First-principles data

[DFT-r2SCAN] 4H-SiC (P63mc), Ga-B pair (Ga_{Si}–B_{Si}), 4H host, defect of charge 0 at the Si site having 4 C atoms between 1.89 and 1.90 Å away (remark: such values missed their lab check): Si 2p EB(defective) − EB(pristine) in the initial-state picture for an atom 2.7 Å from the defect centre = 0.00 eV, C 1s EB(defective) − EB(pristine) in the initial-state picture for an atom 3.3 Å from the defect centre = -0.21 eV, C 1s EB(defective) − EB(pristine) in the initial-state picture for an atom 3.4 Å from the defect centre = 0.83 eV, Si 2p ΔBE (initial state, defective minus perfect crystal, 2-atom average at 3.4 Å from the defect center) = -0.09 eV, Si 2p EB(defective) − EB(pristine) in the initial-state picture for an atom 4.0 Å from the defect centre = -0.02 eV, Si 2p EB(defective) − EB(pristine) in the initial-state picture for an atom 4.1 Å from the defect centre = -0.08 eV